Within r²SCAN, LiAgCdSnSe4 [I-4] is found to have a ρ_calc of 5.02 g/cc, an energy above the convex hull of competing phases of 1 meV per atom and a crystal binding energy relative to isolated atoms of 3.03 eV atom⁻¹.

Co2RhS4 [Imma] was studied in HSE, where its calculated Eg equals 1.48 eV.

CrVWO₆ (chromium vanadium tungsten oxide) [P4₂nm] was studied in r²SCAN, where its mean atomic volume equals 10.4 Å³ per atom.

ZnPt₃O₄ (zinc platinum oxide) [P-43n] was studied in r²SCAN, where its mean atomic volume equals 11.7 Å³ per atom.

Within r²SCAN+D4, H₈SiBC₄N [P-1] is found to have a formation enthalpy of 0.03 eV atom⁻¹.

Within r²SCAN+rVV10, InSnSiAs [R3m] is found to have a ρ_calc of 5.06 g/cc, an energy above the convex hull of competing phases of 106 meV per atom and a crystal binding energy relative to isolated atoms of 3.57 eV atom⁻¹.

Within r²SCAN, Ti₂GaO (titanium gallium oxide) [P6₃/mmc] is found to have a bulk modulus K of 165 GPa.

Within r²SCAN, Nb₅MoB₁₂ (niobium molybdenum boride) [P6/mmm] is found to have a magnetic moment per atom of 0.00 μB per atom.